Computed values

crystal, space group, measured, functional, result
Fe₈V₄Y, I4/mmm, -, PBE, heat of formation -0.1 eV per atom
RhCoMn₂P₂, P2₁/m, -, PBE, largest atomic magnetic moment 2.91 μB; magnetic polarization J 0.96 T; absolute DOS spin polarization at EF 29 %; E(lowest non-FM order) − E(FM) 114 meV per magnetic atom
KCuHgC₃N₃, C2/m, -, r²SCAN+rVV10, heat of formation 0.2 eV per atom
marcasite iron ditelluride, Pnnm, "density 8.07 g/cm³ (marcasite, from X-ray cell), cohesive energy 3.02 eV per atom (atomization enthalpy at 298 K, from formation enthalpy)", PBE, ρ_calc 8.06 g/cm³; energy relative to the most stable decomposition products -126 meV/atom; atomisation energy per atom 3.42 eV per atom
TaAg₃Te₄, P4̄3m, -, HSE06, theoretical band gap 2.0 eV
Cu₂CaO₂, I4̄2d, -, r²SCAN, ρ_calc 4.34 g/cm³; energy relative to the most stable decomposition products 105 meV/atom; atomisation energy per atom 4.61 eV per atom
TaKN₂, P6₃/mmc, -, r²SCAN+rVV10, ρ_calc 7.62 g/cm³; energy relative to the most stable decomposition products 58 meV/atom; atomisation energy per atom 5.79 eV per atom
Pb2Bi2O4Te, I4/mmm, -, r²SCAN, net spin moment 0.0 μB per atom
ScPtGa, P-62m, -, r²SCAN, elastic shear modulus 46 GPa; Young's modulus 125 GPa
CuY₂O₂Se₂, P4̄m2, -, PBE, net spin moment 0.0 μB per atom
Fe₂Ti₂GeAs, Pmc2₁, -, r²SCAN, largest atomic magnetic moment 2.48 μB; magnetic polarization J 0.00 T; absolute DOS spin polarization at EF 0.0 %; E(lowest non-FM order) − E(FM) -15 meV per magnetic atom
KHClF, Ima2, -, HSE06, theoretical band gap 6.5 eV
Co₄ThSb, F4̄3m, -, r²SCAN, average volume per atom 16 A^3/atom
CoAgF₃, Imma, -, r²SCAN, average volume per atom 12 A^3/atom
TcFe₂NiO₆, R32, -, r²SCAN+U, net spin moment 0.2 μB per atom
NaBa11Nd6Zn36, Imm2, -, r²SCAN, average volume per atom 25 A^3/atom
TlLaF6, P1, -, r²SCAN, net spin moment 0.0 μB per atom
PbHgCs₂, Cmcm, -, "r²SCAN+rVV10, from the elastic constants", compressional wave speed in the polycrystal 1.71 km/s; polycrystalline shear wave velocity vs 0.83 km/s; ΘD (elastic) 74 K
Ti4Ta5C8F2, P3m1, -, r²SCAN+rVV10, ρ_calc 9.60 g/cm³; energy relative to the most stable decomposition products 35 meV/atom; atomisation energy per atom 7.82 eV per atom; total density of states (TDOS) at EF 0.30 per eV per atom
3R-moly disulfide, -, "density 5.0098 g/cm³ (3R, single crystal); MoS2 (P63/mmc): cohesive energy 5.18 eV per atom", r²SCAN+rVV10, ρ_calc 4.91 g/cm³; energy relative to the most stable decomposition products -259 meV/atom; atomisation energy per atom 5.04 eV per atom
NaGeAsO₅, C2/c, -, r²SCAN, average volume per atom 11 A^3/atom
FeAgK₂Br₆, P2₁/c, -, r²SCAN+rVV10, largest atomic magnetic moment 3.89 μB; magnetic polarization J 0.00 T; E(lowest non-FM order) − E(FM) -45 meV per magnetic atom
CaCu4P2, R-3m, -, HSE06, average volume per atom 15 A^3/atom
beryllium telluride (BeTe), Pnma, BeTe (F-43m): band gap 2.8 eV, HSE06, theoretical band gap 2.6 eV